r2SCAN run on Cu2Au4AlSn in R-3m finished: Sn 5s orbital occupancy per atom = 1.7, occupied Sn 5s band center relative to the Fermi level = -7.65 eV, Sn 5p orbital occupancy per atom = 3.1, occupied Sn 5p band center relative to the Fermi level = -4.15 eV
r2SCAN run on Y4GePS2 in P2/m finished: ρλ figure of merit along the worst transport axis = 26.6 ×10⁻¹⁶ Ω m²